Calculated properties

reaction AlH(acac)* → Al(acac)* + H* on Ru(0001), acac: acetylacetonate
functional: rev-vdW-DF2
remark: this method puts whole depositions too far uphill
surface reaction energy ΔE, each adsorbate in its own cell: -0.18 eV

SiH$_3$N(CH$_3$)$_2$* → N(CH$_3$)$_2$* + SiH$_3$* on Mo(321)
functional: RPBE//rev-vdW-DF2
remark: not checked against measurements
surface reaction energy ΔE, each adsorbate in its own cell: -1.23 eV